{"compound": "CdAlSbS", "space_group": "R3m", "method": "r2SCAN+rVV10", "isochoric specific heat at 298 K [J/(g K)]": 0.311}
{"compound": "alpha-Na2UO4", "method": "r2SCAN", "isochoric specific heat at 298 K [J/(g K)]": 0.414}
{"compound": "cesium ruthenium oxide Cs2RuO4", "space_group": "Pnma", "method": "r2SCAN", "isochoric specific heat at 298 K [J/(g K)]": 0.341}
{"compound": "BaAg2SiSeS3", "space_group": "P1", "method": "r2SCAN", "isochoric specific heat at 298 K [J/(g K)]": 0.327}
{"compound": "Ba2SnSe2S2", "space_group": "P2_1/m", "method": "r2SCAN+rVV10", "isochoric specific heat at 298 K [J/(g K)]": 0.269}
{"compound": "MgPSeS2", "space_group": "C2/m", "method": "r2SCAN+rVV10", "isochoric specific heat at 298 K [J/(g K)]": 0.541}
{"compound": "BaZnOSe", "space_group": "Cmcm", "method": "r2SCAN", "isochoric specific heat at 298 K [J/(g K)]": 0.309}
{"compound": "9R-BaSiO3", "method": "r2SCAN", "isochoric specific heat at 298 K [J/(g K)]": 0.424}
{"compound": "ordered GeTe0.75Se0.25", "space_group": "R3m", "method": "r2SCAN+rVV10", "isochoric specific heat at 298 K [J/(g K)]": 0.258}
{"compound": "potassium zirconium telluride K4ZrTe4", "space_group": "P4_2/nmc", "method": "r2SCAN+rVV10", "isochoric specific heat at 298 K [J/(g K)]": 0.289}
{"compound": "barium nickel iron oxide BaNi3FeO8", "space_group": "C2/m", "method": "r2SCAN+U", "isochoric specific heat at 298 K [J/(g K)]": 0.472}
{"compound": "ordered Mg0.75Zn0.25O", "space_group": "R-3m", "method": "r2SCAN", "isochoric specific heat at 298 K [J/(g K)]": 0.753}
{"compound": "γ-In2Se3", "space_group": "P6_1", "method": "r2SCAN+rVV10", "isochoric specific heat at 298 K [J/(g K)]": 0.256}
{"compound": "ordered Mg0.5Zn0.5S", "space_group": "P3m1", "method": "r2SCAN", "isochoric specific heat at 298 K [J/(g K)]": 0.576}
{"compound": "barium yttrium aluminum sulfide Ba2YAlS5", "space_group": "Cmc2_1", "method": "r2SCAN+rVV10", "isochoric specific heat at 298 K [J/(g K)]": 0.372}
{"compound": "CaNiP4O12", "space_group": "C2/c", "method": "r2SCAN+U", "isochoric specific heat at 298 K [J/(g K)]": 0.685}
{"compound": "ZrF4", "space_group": "P21/c", "method": "r2SCAN", "isochoric specific heat at 298 K [J/(g K)]": 0.612}
{"compound": "AgHgSI", "space_group": "P2_12_12_1", "method": "r2SCAN+rVV10", "isochoric specific heat at 298 K [J/(g K)]": 0.204}
{"compound": "VO2", "space_group": "C2/c", "method": "r2SCAN+U", "isochoric specific heat at 298 K [J/(g K)]": 0.649}
{"compound": "NiSeO2", "space_group": "P1", "method": "r2SCAN+U", "isochoric specific heat at 298 K [J/(g K)]": 0.477}
{"compound": "SrMg2(PO4)2", "space_group": "P-3", "method": "r2SCAN", "isochoric specific heat at 298 K [J/(g K)]": 0.659}
{"compound": "TeSeO4", "space_group": "Cc", "method": "r2SCAN", "isochoric specific heat at 298 K [J/(g K)]": 0.430}
{"compound": "ZnInGaSe2S2", "space_group": "C2", "method": "r2SCAN", "isochoric specific heat at 298 K [J/(g K)]": 0.342}
{"compound": "zinc indium aluminum oxide ZnInAlO4", "space_group": "Cmcm", "method": "r2SCAN", "isochoric specific heat at 298 K [J/(g K)]": 0.476}
{"compound": "Cu2ZnSiTe2Se2", "space_group": "Fmm2", "method": "r2SCAN", "isochoric specific heat at 298 K [J/(g K)]": 0.296}
{"compound": "zinc manganese palladium oxide Zn2MnPd2O8", "space_group": "C2/m", "method": "r2SCAN", "isochoric specific heat at 298 K [J/(g K)]": 0.455}
{"compound": "NiAl2GeO6", "space_group": "R3", "method": "r2SCAN+U", "isochoric specific heat at 298 K [J/(g K)]": 0.601}
{"compound": "Li(NH3)B3H8", "space_group": "Cc", "method": "r2SCAN+rVV10", "isochoric specific heat at 298 K [J/(g K)]": 2.41}
{"compound": "NaMnO2", "space_group": "Pmmn", "method": "r2SCAN+U", "isochoric specific heat at 298 K [J/(g K)]": 0.717}
{"compound": "lithium gallium bromide LiGaBr3", "space_group": "P2_1/m", "method": "r2SCAN+rVV10", "isochoric specific heat at 298 K [J/(g K)]": 0.376}
{"compound": "InF2", "space_group": "C2/m", "method": "r2SCAN", "isochoric specific heat at 298 K [J/(g K)]": 0.435}
{"compound": "GdY15O24", "space_group": "C2", "method": "r2SCAN", "isochoric specific heat at 298 K [J/(g K)]": 0.430}